Mg2AsN3 (Cmc21), +1.12% shear strain between [100] and [001] by hybrid DFT (HSE06) -> mean distance to the nearest neighbour 1.872 Å, shortest distance from As to its first shell of neighbours 1.755 Å, longest distance from As to its first shell of neighbours 1.851 Å
Ni4Zr3Ge4 (Immm), +2.4% biaxial strain parallel to (001), zero out-of-plane strain by DFT (r2SCAN) -> mean distance to the nearest neighbour 2.522 Å, shortest distance from Ge to its first shell of neighbours 2.407 Å, longest distance from Ge to its first shell of neighbours 2.922 Å
In2WO6 (C2/m), on the lattice of Bi2WO6 by DFT-PBEsol -> mean distance to the nearest neighbour 2.007 Å, mean distance from the In site to its first shell of neighbours 2.439 Å
Au5Co (P4/mmm), +1.5% biaxial strain parallel to (001), zero out-of-plane strain by DFT-PBEsol -> mean distance to the nearest neighbour 2.777 Å, shortest distance from Au to its first shell of neighbours 2.672 Å, longest distance from Au to its first shell of neighbours 2.938 Å